First-principles data

Sr2Au4CuSi3 (P-4m2), neutral Au vacancy (site 2 of 3), 30-atom cell
functional: r2SCAN
mean density of states in a window of roughly ±0.4 eV centred on EF: 0.356 states/eV per atom

BaIrSnGe (#129), Pt replacing Ir, site fraction 1/8
functional: r2SCAN+D3(BJ)
mean density of states in a window of roughly ±0.4 eV centred on EF: 0.436 states/eV per atom

Sc6MnGa5 (#71), Mg replacing Sc (next to 6 Ga, 2 Mn and 6 Sc), site fraction 1/12
functional: PBEsol
remark: doubtful: it relaxed to a cell whose proportions differ from the given one's by over 8%
mean density of states in a window of roughly ±0.4 eV centred on EF: 0.463 states/eV per atom

Ca6Ir6AlGa2 (#71)
functional: PBEsol
mean density of states in a window of roughly ±0.4 eV centred on EF: 0.484 states/eV per atom
mixing energy relative to Ca2Ir2Ga and Ca2Ir2Al in the Immm structure: -0.151 meV atom⁻¹

Ba4Nb3O10 (#139)
functional: HSE06
mean density of states in a window of roughly ±0.4 eV centred on EF: 0.232 states/eV per atom

K3ZnF6 (I4/m), neutral Li interstitial, 30-atom cell
functional: vdW-DF3-opt1
mean density of states in a window of roughly ±0.4 eV centred on EF: 0.537 states/eV per atom

Sc4Ir2Pt (R-3m), neutral Sc vacancy (13-fold site), 28-atom cell
functional: HSE06
mean density of states in a window of roughly ±0.4 eV centred on EF: 0.436 states/eV per atom

TiRu2NiAl2 (#99), Sn replacing Al (next to 5 Al, 4 Ni, 4 Ru and 1 Ti), site fraction 1/8
functional: BEEF-vdW
mean density of states in a window of roughly ±0.4 eV centred on EF: 0.433 states/eV per atom

Sr3Nb4O12 (#204), neutral Nb vacancy, periodic cell with 38 atoms
functional: optB88-vdW
mean density of states in a window of roughly ±0.4 eV centred on EF: 0.281 states/eV per atom

CaRh3GaGe (#187), neutral Ga antisite on the Ge site, periodic cell with 36 atoms
functional: vdW-DF-C09
mean density of states in a window of roughly ±0.4 eV centred on EF: 0.498 states/eV per atom

CaTiIr2Ge (I-4m2), neutral Ti vacancy, 25-atom cell
functional: MS0
mean density of states in a window of roughly ±0.4 eV centred on EF: 0.576 states/eV per atom

VPt3S4Se4 (Pm)
functional: rVV10
mean density of states in a window of roughly ±0.4 eV centred on EF: 0.364 states/eV per atom
spin polarization near EF: 43.02 %
highest spin moment of any atom: 1.098 Bohr magnetons

Ca3Pt3Ni2PdGe6 (#22)
functional: r2SCAN
mean density of states in a window of roughly ±0.4 eV centred on EF: 0.514 states/eV per atom
mixing energy relative to CaPtPdGe2 and CaPtNiGe2 in the I-4m2 structure: -7.55 meV atom⁻¹

Ni3AuIn2 (P-6m2)
functional: PBEsol
mean density of states in a window of roughly ±0.4 eV centred on EF: 0.723 states/eV per atom

CoCuAu2In2 (#12)
functional: OFR2
mean density of states in a window of roughly ±0.4 eV centred on EF: 0.442 states/eV per atom

Co2Al5 (P63/mmc), Cd substituting for Al (next to 10 Al and 3 Co), 1 in 20
functional: PBEsol
mean density of states in a window of roughly ±0.4 eV centred on EF: 0.373 states/eV per atom